First-principles data

Task: estimate the DFT (r2SCAN) result for the (010) surface of AsTeS2 [P1].
Answer: surface energy 0.0 J/m²

Task: estimate the DFT (r2SCAN) result for the (001) surface plane of Hf3B4 [Immm].
Answer: surface energy 2.1 J/m²

Q: What does HSE06+D3 give for Hg3BeTe4 [P-43m]?
A: The calculated band gap is 1.1 eV.

Task: estimate the DFT (r2SCAN) result for the (010) surface plane of La2Sc2O5 [Imma].
Answer: adsorption energy of whole CH4 in r2SCAN -0.22 eV

Q: What does DFT (r2SCAN) give for the (20-1) surface plane of Pb2HfF8 [C2/m]?
A: The surface energy is 0.2 J/m².

Task: estimate the r²SCAN+rVV10 result for CuGaTeS [I212121].
Answer: volume 22 Å³ per atom

Task: estimate the DFT (r2SCAN) result for the (210) surface plane of pyrochlore Gd2Ru2O7 (remark: may be polar).
Answer: surface energy 1.7 J/m²

Q: What does DFT (r2SCAN) give for the (11-3) surface plane of PdHf14ZrO32 [P1] (remark: may be polar)?
A: The surface energy is 1.3 J/m².